Computed values

formula	space group	system	functional	remark	result
short-circuited metal-ferroelectric-metal capacitor of P4mm PbTiO$_3$(001) with SrO-terminated SrVO$_3$(001) as the metal	-	17 cation planes thick, ending in TiO2, cubic perovskite SrVO3 strained to fit the film, abrupt single-domain model, planes counted from the interface that the polarization points away from	r²SCAN+rVV10	not checked against measurements	out-of-plane polar offset Δz(cation–anion) at cation plane 7 0.24 angstrom; out-of-plane polar offset Δz(cation–anion) at cation plane 8 0.30 angstrom; out-of-plane polar offset Δz(cation–anion) at cation plane 9 0.24 angstrom; out-of-plane polar offset Δz(cation–anion) at cation plane 10 0.30 angstrom; out-of-plane polar offset Δz(cation–anion) at cation plane 11 0.24 angstrom; out-of-plane polar offset Δz(cation–anion) at cation plane 12 0.30 angstrom
amorphous Ga-Zn-O with Ga:Zn = 5:1	-	O atom (bonded to 3 Ga; 1.78 Å from the defect) at interstitial H (charge +1; as a hydroxyl; nearest metals Ga at 2.4 Å, Ga at 2.6 Å, Ga at 2.6 Å, Ga at 2.8 Å and Ga at 3.4 Å)	HSE06 on r²SCAN geometries	such values missed their lab check; a learned potential made the glass; includes a lasting rearrangement of the glass	¹⁷O quadrupole coupling constant (C_Q) -3.92 MHz
cyclo[C(CHCH)CCHCHCH]* + O* → cyclo[C(CCH)CCHCHCH]* + OH* on Rh(211)	-	-	harmonic transition-state theory on RPBE//rev-vdW-DF2	-	common logarithm of the rate constant of the forward reaction in s⁻¹ per site, at 200 °C and unit coverages -0.7; common logarithm of the rate constant of the forward reaction in s⁻¹ per site, at 300 °C and unit coverages 1.8; common logarithm of the rate constant of the forward reaction in s⁻¹ per site, at 400 °C and unit coverages 3.6; log₁₀(k_−1/s⁻¹), reverse step, per site with θ = 1 for each reacting adsorbate, T = 300 °C -1.1
the gas-phase dissociative electron attachment e⁻ + SeO3 → SeO2 + O⁻	-	-	r²SCAN-D4//ωB97X-D3(BJ)	not checked against measurements	thermochemical threshold at 0 K 0.74 eV
*SiICH$_3$ → *CH$_3$ + *SiI on the Si-terminated (110) facet of Mo$_3$Si	-	-	rev-vdW-DF2	-	C-Si bond length in the transition state (breaking bond) 2.34 angstrom; absolute value of the transition-state imaginary frequency, frozen slab 228 cm-1; Q$_{ads}$^TS (Bader, net) -0.47 e; zero-point energy correction to the forward activation energy -0.04 eV
molybdenum	Im$\bar{3}$m	self-supporting film (orientation (110), thickness 0.67 nm), 3 atomic layers, with 7.1 N atoms/nm² adsorbed in an ordered layer on the top face, 300 K, current along [001]	RPBE on rescaled r²SCAN geometries	not checked against measurements	ballistic conductance normalised to width 7.97 G₀/nm; ballistic conductance per unit cross-sectional area 0.917 ×10¹⁵ S/m²; ballistic conductance per unit area normalised by its bulk value 0.736; conductivity relative to bulk at the same constant relaxation time 0.499; fraction of the adsorbate-free film's ballistic conductance along the same lattice direction 0.613
noncrystalline SiO$_2$ with a surface Si-CH$_3$ concentration of 4.1 per nm²	-	reaction Mo(CO)6 → MoC6O6(CH3)* (in which the surface's Si-C bond parts, with what it took from the surface in brackets), 1.45 nm² cell	r²SCAN+rVV10	this method missed its lab check on barriers; may include the release of crowding strain; one patch of a glass that a learned potential made; the slab may have a lower form	activation energy from the adsorbed state 3.52 eV; transition-state energy relative to the separated reactants 2.97 eV
wurtzite Al$_{0.75}$Sc$_{0.25}$N alloyed with La at 16.7% of the cation sites	-	(0001) film at -1% biaxial strain, one quasi-random Al28Sc12La8N48 cell, lowest unconstrained path found for polarization reversal in 48 formula units	HSE06 on r²SCAN+rVV10 geometries	not checked against measurements; the path passes a structure below both polar states; the saddle is unconfirmed	activation barrier for ferroelectric switching 18.0 meV per formula unit
gas-phase ion-pair formation e⁻ + SbMe2(NCO) → SbMe2⁺ + NCO⁻ + e⁻	-	-	PBE0-D3(BJ)//ωB97X-D3(BJ)	not checked against measurements	thermochemical threshold at 0 K 7.59 eV
gaseous TeF⁺	-	triplet, cation of: tellurium monofluoride	PBE0-D3(BJ)//ωB97X-D3(BJ)	the singlet is spin-contaminated, so the true gap is probably about twice this	E(singlet) − E(triplet) 0.36 eV
Al2 Pd1	Fm$\bar{3}$m	r2SCAN structure	r²SCAN + Boltzmann transport with a constant relaxation time	this method missed its lab check on Hall coefficients for a constant mean free path	ordinary low-field Hall coefficient R$_H$ at 295 K (negative for electrons) 0.741 ×10⁻¹⁰ m³/C
CH$_3$CHCH$_2$ adsorbate on the mixed molybdenum/nitrogen termination of beta-Mo$_2$N(001)	-	-	r²SCAN+rVV10//rev-vdW-DF2	the same calculation in rev-vdW-DF2 missed its lab check	E$_{ad}$ (negative = bound) -1.72 eV; formation energy with CH$_4$(g) and H$_2$(g) as reference states 1.45 eV
gaseous AsI	-	name: arsenic monoiodide	ωB97X-D3(BJ)	-	charge on the As atom from Hirshfeld population analysis (HPA) 0.06 e; charge on the I atom from Hirshfeld population analysis (HPA) -0.06 e; Hirshfeld spin on As 1.74; Hirshfeld spin on I 0.26
near-interface Ga dangling bond with three N back-bonds at SiO$_2$ on both polar faces of Al$_{0.25}$Ga$_{0.75}$N	-	0.6 Å into the Al0.25Ga0.75N from interface 1, the metal face, (0001), of Al0.25Ga0.75N against SiO2, total charge 0, reaction: Ga• + HF → Ga-F + H	LC-ωPBE	one path at one site in one model; the released atom ends up bonded, not free; an end point may not be fully relaxed; the path dips below its end; not checked against measurements	final-state energy relative to the isolated neutral dangling bond and gas-phase HF -1.61 eV
OH on pristine TiN(111) with an outermost Ti layer	-	coverage 1.08 per nm², intact	r²SCAN+rVV10	the slab's magnetism is unchecked; the slab's magnetism is probably much exaggerated; at best metastable, as a reacted form is lower in r2SCAN+rVV10	E$_{def}$,surf 0.03 eV; E$_{def}$(adsorbate) 0.01 eV; interaction energy of adsorbate and substrate frozen in their adsorbed geometries -5.72 eV; E$_{ads}$,nl (nonlocal dispersion part of the adsorption energy) -0.12 eV; change in zero-point energy upon adsorption 0.14 eV; highest harmonic vibrational frequency of the adsorbate 3819 cm-1
scission of CHNH$_2$* into CNH$_2$* and H* on the (011) face of PtSi terminated by Si (axes b < a < c)	-	-	rev-vdW-DF2	this method missed its lab check	barrier height from the adsorbed reactant to the transition state 1.65 eV
acidic Si–O hydrolysis (cluster: Si(OSiH$_3$)$_3$-OH, model for: SiO$_2$, etchant: aq. H$_3$O⁺)	-	3 further explicit waters, etchant at 1 mol/L, associative path	ωB97M-V/C-PCM//B3LYP-D4	this method missed its lab check; probably too high, as the hydronium must stay beside the bond	free energy of activation ΔG$_{act}$ (25 °C, max. rise from reactants or any prior minimum) 75.8 kJ mol⁻¹; base-10 logarithm of the per-bond Eyring rate in s⁻¹ at 25 °C and an etchant concentration of 1 mol L⁻¹ -0.5
tetragonal (P42/nmc) Hf0.5Zr0.5O2 with Te on 12.5% of the cation sites	-	stress-free, one quasi-random Hf14Zr14Te4O64 cell	HSE	not checked against measurements; the tetragonal cell is distorted, and is tetragonal only on average; the cell is held, and may deform if free	average ion-clamped dielectric constant ε$_∞$ 4.61
amorphous In-Zn-O with In:Zn = 1:3	-	O atom (bonded to 1 In and 3 Zn at 1.99 to 2.19 Å), defect-free, quenched sample 4	LAK on r²SCAN geometries	such values missed their lab check; a learned potential made the glass	¹⁷O quadrupole coupling constant (C_Q) 4.07 MHz
Au1 Mg3	P$\bar{3}$c1	r2SCAN structure	LAK	-	specific Sharvin conductance, (0001) plane 0.406 ×10¹⁵ S/m²; specific Sharvin conductance, (10$\bar{1}$0) plane 0.467 ×10¹⁵ S/m²; specific Sharvin conductance, (11$\bar{2}$0) plane 0.480 ×10¹⁵ S/m²; specific Sharvin conductance, (10$\bar{1}$1) plane 0.460 ×10¹⁵ S/m²
(0001) graphite surface	-	one impact of a neutral 14 eV Ar atom, incident at 45° from the normal, on a line that passes 1.90 Å from C at the top and 0.92 Å from C at the top, slab at 0 K, depths below the host's highest atom, negative above it	r²SCAN molecular dynamics	one trajectory, not a mean	projectile–nearest-atom separation at 1.3 fs 3.46 angstrom; projectile–nearest-atom separation at 9.2 fs 2.94 angstrom; projectile–nearest-atom separation at 17.2 fs 2.50 angstrom; projectile–nearest-atom separation at 25.5 fs 2.20 angstrom; projectile–nearest-atom separation at 35 fs 2.01 angstrom; projectile–nearest-atom separation at 46.4 fs 2.30 angstrom
gaseous Mg(acac)2(PMe3)	-	acac: acetylacetonato	PBE0-D3(BJ)	-	dipole moment 3.15 D; HOMO level -6.16 eV; calculated frontier orbital energy gap 5.37 eV; E$_{ZPVE}$ 891.9 kJ mol⁻¹; entropy at 298 K and standard pressure 725 J/(mol K); strongest IR band position (harmonic) 1662 cm-1
an N dangling bond (backed by two Si and one Ga) near the interface of Si3N4 on the polar faces of GaN	-	1.5 Å into the amorphous Si3N4 from interface 1, the Ga face, (0001), of GaN against Si3N4, total charge 0, reaction: N• + H2 → N-H + H	r²SCAN	one path at one site in one model; the released atom ends up bonded, not free; not checked against measurements	activation energy of the reverse reaction 1.84 eV
gas-phase dissociative ionization e⁻ + i-C3F7OCH3 → CH3OCFCF3⁺ + CF3 + 2 e⁻	-	parent molecule: heptafluoroisopropyl methyl ether	ωB97M-V//ωB97X-D3(BJ)	-	thermochemical threshold at 0 K 11.23 eV
SiH$_3$ adlayer on the Cu(111) surface	-	0.9 nm² cell	r²SCAN+rVV10//rev-vdW-DF2	-	adlayer formation energy per adsorbate at 7.8/nm², with gaseous SiH$_4$ and H$_2$ as reference states -0.51 eV
silicon dangling bond with three carbon back bonds near the interface between SiO$_2$ and the polar surfaces of 4H-SiC	-	0.8 Å into the 4H-SiC from interface 1, the Si face, (0001), of 4H-SiC against SiO2, total charge 0, reaction: Si-H + NH3 → Si-NH2 + H2	r²SCAN	one path at one site in one model; the bonds that change differ from those named; a higher saddle may be missing; not checked against measurements	TS energy vs. isolated neutral passivated site + NH$_3$(g) 2.11 eV
IGZO	P2/m	$\mathrm{Al_{Ga}}$-$\mathrm{Sn_{Ga}}$ pair, Ga and Zn ordered in rows, charge +1, atom: Al with 5 O at 1.80 to 2.09 Å, part of the defect	PBEsol ΔSCF on r²SCAN geometries	such values missed their lab check, which had only other elements	Al 2p core-level binding energy shift relative to substitutional Al on the Ga site in charge state 0 0.34 eV
unsupported 2-cation-layer (001) slab cleaved from ferroelectric o-ZrO$_2$ (Pca21)	-	polar axis c, bare, faces named by its polarization as cut	LDA on r²SCAN+rVV10 geometries	not checked against measurements; the film left that phase as it relaxed, and what it became depends on the search	slab energy in excess of the bulk crystal divided by the total area of both surfaces 1.550 J/m2; relative energy ΔE referenced to monoclinic P21/c bulk 1330.9 meV per cation; E$_{vac}$(P+ face) − E$_{vac}$(P− face) 0.00 eV
unsaturated bond on a Ga atom bonded to three N atoms, close to the interface of Al$_2$O$_3$ on Al$_{0.25}$Ga$_{0.75}$N(0001)	-	0.9 Å into the Al0.25Ga0.75N from interface 1, the Ga face, (0001), of Al0.25Ga0.75N against Al2O3, total charge 0, reaction: Ga-H + HF → Ga-F + H2	HSE	one path at one site in one model; an end point may not be fully relaxed; not checked against measurements	forward barrier height 0.33 eV
tetragonal magnesium fluoride	-	$\mathrm{W_{Mg}}$ center, in the growth that favours it most, with chemical potentials relative to the elements of 0 eV for W and -4.76 eV for Mg	r²SCAN with HSE06 band edges	an unsure finite-size correction; not checked against measurements	formation energy (charge +4, Fermi level at VBM) -8.63 eV; formation energy (charge +3, Fermi level at VBM) -8.30 eV; formation energy (charge +2, Fermi level at VBM) -6.76 eV
A15 Mo3Pt	Pm-3n	r2SCAN structure	PBEsol + Boltzmann transport with a constant relaxation time	the same calculation in r2SCAN missed its lab check on Hall coefficients for a constant mean free path; the lattice has imaginary phonons at 295 K in one or more functionals	ordinary low-field Hall coefficient R$_H$ at 295 K (negative for electrons) -1.21 ×10⁻¹⁰ m³/C
1,3-dimethylimidazol-2-ylidene adsorbed on amorphous Si3N4 with 4.3 NH2 and 4.3 NH per nm²	-	coverage 0.86 per nm², intact	rev-vdW-DF2//r²SCAN+rVV10	not checked against measurements; one small patch, and a learned potential made the glass; the surface is metastable, as it has a lower form	energy of adsorption, negative when adsorption is favorable -0.84 eV